Calculated properties

tetragonal ordered Al0.5In0.5N [#115] by LDA (remark: doubtful: it includes the strain energy of another functional's geometry) => mixing enthalpy with respect to F-43m AlN and F-43m InN 49.39 meV per atom
cubic ordered Al0.75In0.25N [#215] by PET-OMAD-S (machine-learned potential) => mixing enthalpy with respect to F-43m AlN and F-43m InN 45.05 meV per atom